DFT results

Within DFT-PBEsol, a 6-atom Ir cluster on α-cristobalite SiO2(101) with 4.9 F per nm² (lowest form found, unreacted with the surface) (remark: the same calculation in r2SCAN+rVV10 missed its lab check; an atom lies within the surface; includes the cost of raising sunken adatoms to the surface; rests on an intact structure that is metastable against reacting with the surface) is found to have a binding energy per atom relative to isolated adatoms (positive = bound) of 3.29 eV and a detachment energy of one atom to an isolated adatom of 4.24 eV.
Within rev-vdW-DF2, a 3-atom In cluster on monolayer MoS2 (lowest form found, unreacted with the surface) (remark: the same calculation in r2SCAN+rVV10 missed its lab check) is found to have a binding energy per atom relative to isolated adatoms (positive = bound) of 0.25 eV, a detachment energy of one atom to an isolated adatom of 0.54 eV and a per-atom atomization energy of the supported cluster, to free atoms and the bare surface of 1.54 eV.